Simulation summary

PBEsol gives an Al-for-Sn substitution (Al_Sn) (next to 3 Se and 3 Te) in Sn2Pb5Se2Te5 [Cm, No. 8] (on 1 of 6 sublattice sites) a substitution energy E_sub of 0.41 eV.

r²SCAN gives Cd substituting for In in RaIn2P2 [P63/mmc] (1 in 12) (remark: doubtful) a substitution energy E_sub of 0.74 eV.

PBEsol gives a S-for-O substitution (S_O) in IrKCs2O6 [Fm-3m, No. 225] (on 1 of 24 sublattice sites) a substitution energy E_sub of 2.28 eV.

HSE06 predicts that a W-for-In substitution (W_In) in InN (on 1 of 18 sublattice sites) (remark: doubtful: it includes the strain energy of another functional's geometry) has a substitution energy E_sub of 1.64 eV.

vdW-DF3-opt2 predicts that a Ge-for-Hg substitution (Ge_Hg) in β-HgS (on 1 of 16 sublattice sites) has a substitution energy E_sub of 0.40 eV.

TM predicts that a Bi-for-Pb substitution (Bi_Pb) in PbB2ZrO6 [R-3, No. 148] (on 1 of 7 sublattice sites) (remark: doubtful: it includes the strain energy of another functional's geometry) has a substitution energy E_sub of 2.56 eV.

MACE-MPA-0 (machine-learned potential) predicts that an Au-for-Pd substitution (Au_Pd) (site 2 of 4) in Bi2AgPd9 [P4/mmm, No. 123] (on 1 of 18 sublattice sites) has a substitution energy E_sub of 0.24 eV.

MACE-MPA-0 (machine-learned potential) gives Pb substituting for Si (site 5 of 6) in Si3GeSn2 [P3m1] (1 in 18) a substitution energy E_sub of 0.66 eV.